v2-sregTM gives LaIr2B2C (100) (I4/mmm) (t_film = 7.7 Å) a density of electronic states g(E) within roughly 0.2 eV on either side of the Fermi level of 0.437 states/eV per atom. optB86b-vdW gives HfTaSe2Te2 (Cm) a density of electronic states g(E) within roughly 0.2 eV on either side of the Fermi level of 0.475 states/eV per atom. vdW-DF2 predicts that ZrCoGe (001) (P4/nmm) (t_film = 12.8 Å) has a density of electronic states g(E) within roughly 0.2 eV on either side of the Fermi level of 0.899 states/eV per atom. DFT (PBEsol) gives Zr2Co2Au (100) (P4/mbm) (t_film = 3.4 Å) a density of electronic states g(E) within roughly 0.2 eV on either side of the Fermi level of 1.100 states/eV per atom, a spin polarisation near the Fermi level of -14.78 % and a largest single-site spin moment (m_max) of 0.459 μ_B.